Computed values

hexagonal lanthana, nearest-neighbor N_O–Va_La pair, defect charge +2, O site with CN = 4, C1 point symmetry / HSE06 at r2SCAN's lattice / average distance between the defect N atom and 2 neighboring O atoms: 1.247 angstrom
cubic scandia, nearest-neighbor Mg_Sc–N_O pair, q = +3, point group C1 / PBEsol at r2SCAN's lattice / average distance between the defect N atom and 2 neighboring O atoms: 1.360 angstrom / average distance between the defect Mg atom and 3 neighboring O atoms: 2.012 angstrom
rock-salt magnesia, N_O center, Cs geometry, charge q = +4 / r2SCAN meta-GGA / average distance between the defect N atom and 2 neighboring O atoms: 1.393 angstrom / net spin magnetic moment: 1 Bohr magnetons
bixbyite In2O3 (Ia-3), N on O's site next to Zn on In's site, charge +3, C1 symmetry / r2SCAN meta-GGA / average distance between the defect N atom and 2 neighboring O atoms: 1.345 angstrom / net spin magnetic moment: 1 Bohr magnetons